## Lu3YB4O12 (space group No. 160)
r2SCAN meta-GGA results
ΔH_f: -3.11 eV/atom

## Sc2Se2S (space group No. 12)
HSE06 hybrid DFT results
ΔH_f: -1.99 eV/atom

## SnBa2P4 (space group No. 122)
r2SCAN meta-GGA results
ΔH_f: -0.81 eV/atom

## NaOH·2H2O (space group No. 25)
r2SCAN+rVV10 results
ΔH_f: -1.20 eV/atom

## AlNi4FeMn2 (space group No. 123)
r2SCAN meta-GGA results
ΔH_f: -0.29 eV/atom

## Sc2Ce2Si2N (space group No. 139)
DFT (PBE) results
ΔH_f: -1.02 eV/atom

## Ga4IrY (space group No. 51)
r2SCAN meta-GGA results
ΔH_f: -0.61 eV/atom

## CsPb2RhO6 (space group P-31m)
r2SCAN+rVV10 results
ΔH_f: -1.22 eV/atom

## Tl2P2S6 (space group No. 71)
r2SCANh results
ΔH_f: -0.43 eV/atom

## HgInGaSe4 (space group I-4)
HSE06+D3 results
ΔH_f: -0.59 eV/atom

## ordered NaI0.5Cl1.5 (space group No. 12)
r2SCAN meta-GGA results
ΔH_f: -1.45 eV/atom

## AlCoBaO4 (space group No. 6)
r2SCAN+U results
ΔH_f: -2.54 eV/atom

## lacroixite (NaAlPO4F)
r2SCAN meta-GGA results
ΔH_f: -2.94 eV/atom

## Ba2ZnP2 (space group Ibam)
r2SCAN meta-GGA results
ΔH_f: -1.11 eV/atom

## TmAuSi (space group P63/mmc)
DFT (PBE) results
ΔH_f: -0.80 eV/atom

## VCdF4 (space group No. 65)
r2SCAN+U results
ΔH_f: -2.72 eV/atom